Compound, Symmetry, Theory, Result
BaCaPd, Pmma, r2SCAN+rVV10, Ba 5p PDOS per atom integrated over occupied states 6.0; EF-referenced center of mass of the occupied Ba 5p partial DOS -14.44 eV; Pd 4d PDOS per atom integrated over occupied states 9.7; EF-referenced center of mass of the occupied Pd 4d partial DOS -2.75 eV
hexagonal Fe₁₂P₇U₂, P-6, r²SCAN, U 6d PDOS per atom integrated over occupied states 3.2; U 5f PDOS per atom integrated over occupied states 2.9; EF-referenced center of mass of the occupied U 5f partial DOS -1.04 eV; Fe 3d PDOS per atom integrated over occupied states 6.9; EF-referenced center of mass of the occupied Fe 3d partial DOS -2.35 eV; P 3p PDOS per atom integrated over occupied states 3.6
ZnRhF6, R-3, r²SCAN, Zn 3d PDOS per atom integrated over occupied states 9.9; barycentre of the filled part of the Zn 3d band referenced to the valence band edge Ev -4.04 eV; Rh 4d PDOS per atom integrated over occupied states 6.6; barycentre of the filled part of the Rh 4d band referenced to the valence band edge Ev -3.23 eV; F 2p PDOS per atom integrated over occupied states 5.6; barycentre of the filled part of the F 2p band referenced to the valence band edge Ev -3.86 eV
monoclinic AuGaLaNi₃, P2/m, r²SCAN, La 5d PDOS per atom integrated over occupied states 2.3; EF-referenced center of mass of the occupied La 5d partial DOS -3.01 eV; La 4f PDOS per atom integrated over occupied states 0.2; EF-referenced center of mass of the occupied La 4f partial DOS -2.10 eV; Ni 3d PDOS per atom integrated over occupied states 8.9; EF-referenced center of mass of the occupied Ni 3d partial DOS -1.77 eV
monoclinic AlGa₃Sc₃, C2/m, r²SCAN, Sc 3d PDOS per atom integrated over occupied states 1.8; EF-referenced center of mass of the occupied Sc 3d partial DOS -1.45 eV; Ga 4s PDOS per atom integrated over occupied states 1.1; EF-referenced center of mass of the occupied Ga 4s partial DOS -6.62 eV; Ga 4p PDOS per atom integrated over occupied states 2.6; EF-referenced center of mass of the occupied Ga 4p partial DOS -2.55 eV
tetragonal Fe₂GaPt, P4/mmm, r²SCAN, Ga 4p PDOS per atom integrated over occupied states 2.6; EF-referenced center of mass of the occupied Ga 4p partial DOS -4.52 eV
tetragonal Zn₈Zr, I4/mmm, r²SCAN, Zr 4d PDOS per atom integrated over occupied states 4.1; EF-referenced center of mass of the occupied Zr 4d partial DOS -2.06 eV; Zn 3d PDOS per atom integrated over occupied states 10; EF-referenced center of mass of the occupied Zn 3d partial DOS -7.81 eV
Heusler LiAg2Sn, Fm-3m, r²SCAN, Ag 4d PDOS per atom integrated over occupied states 9.8; EF-referenced center of mass of the occupied Ag 4d partial DOS -5.22 eV; Sn 5s PDOS per atom integrated over occupied states 1.6; EF-referenced center of mass of the occupied Sn 5s partial DOS -7.74 eV; Sn 5p PDOS per atom integrated over occupied states 3.5; EF-referenced center of mass of the occupied Sn 5p partial DOS -2.97 eV
hexagonal CoEuOSe, P6₃mc, r²SCAN, O 2p PDOS per atom integrated over occupied states 4.9; EF-referenced center of mass of the occupied O 2p partial DOS -4.63 eV; Se 4p PDOS per atom integrated over occupied states 4.8; EF-referenced center of mass of the occupied Se 4p partial DOS -4.11 eV
orthorhombic InRh₅Zr₂, Pbam, r²SCAN, Zr 4d PDOS per atom integrated over occupied states 2.9; EF-referenced center of mass of the occupied Zr 4d partial DOS -2.89 eV; Rh 4d PDOS per atom integrated over occupied states 8.3; EF-referenced center of mass of the occupied Rh 4d partial DOS -2.47 eV; In 5s PDOS per atom integrated over occupied states 1.1; EF-referenced center of mass of the occupied In 5s partial DOS -6.62 eV
monoclinic C₁₄H₈S₄, Cc, r2SCAN+rVV10, C 2p PDOS per atom integrated over occupied states 3.1; H 1s PDOS per atom integrated over occupied states 0.7; barycentre of the filled part of the H 1s band referenced to the valence band edge Ev -7.12 eV; S 3p PDOS per atom integrated over occupied states 3.9; barycentre of the filled part of the S 3p band referenced to the valence band edge Ev -4.79 eV
orthorhombic Ge₆NbTi₂, C222, r²SCAN, Ti 3d PDOS per atom integrated over occupied states 3.0; EF-referenced center of mass of the occupied Ti 3d partial DOS -1.64 eV; Nb 4d PDOS per atom integrated over occupied states 4.5; EF-referenced center of mass of the occupied Nb 4d partial DOS -2.38 eV; Ge 4s PDOS per atom integrated over occupied states 1.4; EF-referenced center of mass of the occupied Ge 4s partial DOS -8.42 eV
orthorhombic Ca₂GaZn₂, Immm, r²SCAN, Zn 3d PDOS per atom integrated over occupied states 10; EF-referenced center of mass of the occupied Zn 3d partial DOS -7.52 eV; Ga 4s PDOS per atom integrated over occupied states 1.6; EF-referenced center of mass of the occupied Ga 4s partial DOS -6.40 eV; Ga 4p PDOS per atom integrated over occupied states 3.7; EF-referenced center of mass of the occupied Ga 4p partial DOS -2.14 eV
monoclinic F₈Sn₂W, C2/m, r2SCAN+U+rVV10, F 2p PDOS per atom integrated over occupied states 5.6; barycentre of the filled part of the F 2p band referenced to the valence band edge Ev -5.07 eV
rhombohedral Al₈TiY₃, R3m, r²SCAN, Y 4d PDOS per atom integrated over occupied states 2.3; EF-referenced center of mass of the occupied Y 4d partial DOS -1.94 eV; Ti 3d PDOS per atom integrated over occupied states 2.8; EF-referenced center of mass of the occupied Ti 3d partial DOS -1.10 eV; Al 3p PDOS per atom integrated over occupied states 2.3; EF-referenced center of mass of the occupied Al 3p partial DOS -3.28 eV
rock-salt TeY, Fm-3m, r2SCAN+rVV10, Y 4d PDOS per atom integrated over occupied states 2.3; Te 5s PDOS per atom integrated over occupied states 1.6; EF-referenced center of mass of the occupied Te 5s partial DOS -13.04 eV; Te 5p PDOS per atom integrated over occupied states 4.5; EF-referenced center of mass of the occupied Te 5p partial DOS -4.73 eV